Calculated properties

When the initial uptake of WCl5 with no inhibitor on clean (110) surface of tungsten in comparison with amorphous HfO2 bearing 6.7 OH per square nanometer (P_prec = 10 Pa) is calculated with transition-state theory on r²SCAN+rVV10 (no better than guessing on published processes) (remark: this method missed its lab check on sticking probabilities; first steps on ideal surfaces, not a film's selectivity; one patch of a glass that a learned potential made; this approach missed its lab check on selectivity; uptake on HfO2 may be too high; uptake on W(110) may be too high), the log10 of the relative uptake rate on W(110) versus HfO2 at 250 °C is 0.0, the log10 of the relative uptake rate on W(110) versus HfO2 at 400 °C is 0.0 and the log10 of the relative uptake rate on W(110) versus HfO2 at 550 °C is 0.0.